Calculated properties

When the reaction OH* + iPrOH → OiPr* + H2O (iPrOH = isopropanol) on amorphous SiO$_2$ film surface with an areal OH density of 4.1/nm² (1.45 nm² cell) is calculated with r²SCAN+rVV10 (remark: one patch of a glass that a learned potential made; the slab has a lower form), the d$_{TS}$(Si–O) of the bond formed in the reaction is 1.79 Å, the H-O distance at the transition state (a bond that the reaction forms, shorter of two) is 1.20 Å, the H-O distance at the transition state (a bond that the reaction forms, longer of two) is 1.28 Å, the O-H interatomic distance at the TS geometry (shorter of two bonds broken in the reaction) is 1.16 Å, the oxygen–hydrogen distance in the transition state for the longer of the two such bonds broken in the reaction is 1.20 Å and the Si–O separation at the saddle point for the bond that breaks is 1.81 Å. When the etch step (*N)2Si(OH)2 + H2O(g) → (*N)Si(OH)3 + *NH (H2O breaking the Si-N back bond; once the site has reacted with 1 H2O; the site also has a dative bond to *NH2) on β-Si$_3$N$_4$(0001) surface with 6.0 NH$_2$ and 6.0 NH groups per nm² (1.50 nm² cell) is calculated with r²SCAN+rVV10, the Si-O separation at the saddle point (bond formed in the reaction) is 1.91 Å, the N-H separation at the saddle point (bond formed in the reaction) is 1.60 Å, the oxygen-hydrogen distance in the transition-state geometry, for the bond that breaks is 1.05 Å, the silicon-nitrogen distance in the transition-state geometry, for the bond that breaks is 2.48 Å and the lower limit of the imaginary vibrational frequency at the transition state is 245 cm-1. When the etch step (*Si)SiF3 + H2O(g) → *SiH + SiF3(OH)(g) (H2O breaking the last Si-Si back bond; once the site has reacted with 2 F2) on F-terminated Si(100)-(2×1) (one F per dimer atom) (1.18 nm² cell) is calculated with r²SCAN+rVV10 (remark: the saddle covers only a later part of the step), the Si-O distance at the transition state (a bond that the reaction forms) is 1.70 Å, the Si-H distance at the transition state (a bond that the reaction forms) is 2.62 Å, the oxygen–hydrogen separation in the transition state for the bond that breaks is 1.01 Å, the TS bond distance of the Si–Si bond cleaved in the reaction is 4.11 Å and the lower limit of the transition-state imaginary vibrational frequency is 502 cm-1.